Calculated properties

DFT (r2SCAN) predicts that Ba2SrTi3O9 (P4mm) (under biaxial strain of +2.4% in the (001) plane) has a me* of 0.66 m0. DFT-PBEsol gives MoSeTe (P-6m2) (+2.25% biaxial strain in the (0001) plane) (remark: doubtful: the gap is so narrow that the bands may be inverted) a me* of 0.64 m0. DFT (r2SCAN) predicts that Rb2AgInF6 (Fm-3m) has a me* of 0.46 m0. DFT-PBEsol predicts that Zn5SSe2Te2 (Imm2) (-2.4% [100] uniaxial strain, lateral dimensions fixed) has a me* of 0.10 m0. DFT-PBEsol predicts that MgCu2SnS4 (I-4) (+0.75% uniaxial strain along [001]) has a me* of 0.09 m0. DFT-PBEsol predicts that ordered Ge0.5Si0.5O2 (Cmmm) (using the SnSiO4 cell parameters) has a me* of 0.17 m0. LAK predicts that brizziite (sodium metaantimonate) has a me* of 0.39 m0. DFT-PBE gives thortveitite-type magnesium diarsenate (C2/m) (uniaxial strain ∥ [100]: -1%) a me* of 0.40 m0. LAK gives an atomically thin sheet of BiSb5Se9 (uniaxially strained in-plane by +0.8%, normal to a shortest lattice vector) a me* of 0.15 m0. DFT (LDA) predicts that cubic sodium metatantalate (Pm-3m) (at p = 8 GPa) (remark: doubtful) has a me* of 0.37 m0. DFT (r2SCAN) predicts that Li2TaNbO6 (R3) (at p = 4.5 GPa) (remark: doubtful: the result may have an error that comes from the set-up or the analysis) has a me* of 1.41 m0. DFT (LDA) gives In4GaP5 (Cm) (+3% biaxial strain in the (010) plane, other dimensions held) (remark: doubtful: the gap is so narrow that the bands may be inverted) a me* of 0.03 m0. DFT (r2SCAN) gives Ba2TiSnO6 (P4/mmm) (uniaxial strain ∥ [110]: +4.5%) (remark: doubtful) a me* of 0.77 m0. DFT-PBE gives cubic barium metatitanate (under biaxial strain of +3% in the (001) plane) a me* of 0.64 m0. In the lab, BaTiO3 (P4mm) shows an electron mass of 6.5 m_e (n-type). optB88-vdW gives MoSSe (P-6m2) (uniaxial strain ∥ [11-20]: -1.5%) (remark: doubtful) a me* of 0.55 m0. GLLB-SC predicts that ZrWO5 (Pm) (under biaxial strain of +1% in the (001) plane) (remark: doubtful) has a me* of 0.84 m0. DFT (r2SCAN) predicts that tetragonal Ruddlesden-Popper Sr3Hf2O7 has a me* of 0.52 m0. DFT-PBEsol predicts that ordered Zr0.75Hf0.25O2 (Pmm2) (uniaxial strain ∥ [001]: +2%) has a me* of 0.83 m0. r²SCAN+D3(BJ) predicts that CdHgZn2S4 (P3m1) (at 8 GPa) has a me* of 0.16 m0. DFT (LDA) gives ordered Cd0.5Zn0.5S (P3m1) (under biaxial strain of +1% in the (0001) plane) a me* of 0.12 m0. DFT-PBEsol gives LaGeAlTiO6 (F-43m) (using the LaSnAlTiO6 cell parameters) a me* of 0.43 m0. DFT (r2SCAN) gives Pb8Cd2S5Te5 (Cm) a me* of 0.28 m0. DFT-PBEsol gives In3Ga2AlN6 (P3m1) ([11-20]–[1-100] shear strain: +3%) (remark: doubtful: the differences between the cells may be largely numerical noise or rounding) a me* of 0.08 m0. DFT-PBEsol predicts that ScLuO3 (R-3c) has a me* of 0.64 m0.